Compound  Symmetry  Method  na(589 nm)  Index of refraction along b at a wavelength of 589 nm  Refractive index along the c axis at 589 nm
Rb2PtTeS  Imm2  r2SCAN+rVV10 shifted to the HSE06 gap  3.07  2.12  2.59